DFT results

OH-terminated m-HfO₂(1̄11) (terminal OH: 2.3 nm⁻², bridging OH: 2.3 nm⁻²), O atom (in C4FeO4; bonded to C; one of 2 alike) of the adsorbed product of the step Fe(CO)5 → Fe(CO)4* + CO, coverage 0.76 per nm²
functional: r²SCAN on r²SCAN+rVV10 geometries
remark: the product may have lower forms; less sure, as electrons probably drifted into a level that the hole pulls down
Bader charge of O (with the core hole, counting its charge): -0.67 e
adsorbate's gain of Bader electrons with the core hole (which overstates the charge transfer): 0.17